With HISS, we obtain for an O vacancy near the interface of amorphous HfO2 on monolayer WSe2 (a-HfO2 side, 4.6 Å from interface 1, site with 4 Hf nearest neighbors) (remark: one site in one model; one charge is only metastable; a lower structure may be missing; the same calculation in HSE06 missed its lab check) a CTL (+2/+1) referenced to the VBM of single-layer WSe2 of 2.01 eV and a CTL (+2/0) referenced to the VBM of single-layer WSe2 of 1.84 eV.

Calculations on an N vacancy with added H near the interface of h-BN on monolayer WSe2 (1.9 Å into the h-BN from interface 1) with TASK (remark: one site in one model; a metastable level in HSE06; includes a wider rearrangement of the stack; its depth differs with its charge; the same calculation in HSE06 missed its lab check) yield a CTL (+2/+1) referenced to the VBM of single-layer WSe2 of 0.14 eV.